First-principles data

NaGeAs (R3m)
functional: PET-OMat-S (machine-learned potential)
volume: 24.3 Å³/atom

Hf2SnSb3 (P-4m2), +1.5% biaxial strain in the (100) plane
functional: DFT-PBEsol
volume: 23.5 Å³/atom